DFT results

* Nb5MnRu10B4 (space group P4/m, no. 83): DFT (r2SCAN) magnetisation 0.14 T, spin polarisation at Fermi level 34 %
* Rb3PbNp3Se8 (space group R-3m, no. 166): r2SCAN+rVV10 magnetisation 0.23 T
* Rb2ZnPu3O12 (space group P-1, no. 2): r2SCAN+U magnetisation 0.076 T
* Cd6RhO8 (space group Fm-3m): DFT (r2SCAN) magnetisation 0.058 T, spin polarisation at Fermi level -95 %
* HfMnCu4 (space group F-43m): DFT (r2SCAN) magnetisation 0.57 T, spin polarisation at Fermi level -12 %
* CaNi2Pd (space group R-3m, no. 166): DFT (r2SCAN) magnetisation 0.19 T, spin polarisation at Fermi level -54 %
* La2NiBeI (space group P-6m2): r2SCAN+rVV10 magnetisation 0.009 T, spin polarisation at Fermi level -6 %
* Sr2IrPd3As4 (space group P-4m2, no. 115): DFT (r2SCAN) magnetisation 0.013 T, spin polarisation at Fermi level 5 %